crystal, space group, system, functional, remark, workfunction [eV]
osmium bismuth selenide OsBiSe, #14, "(100) slab, film 12.0 angstroms in thickness", LAK, doubtful, 4.39
Pt-Ag compound Pt4Ag, #87, "(101) slab, film 9.9 angstroms in thickness", r²SCAN+rVV10, -, 5.20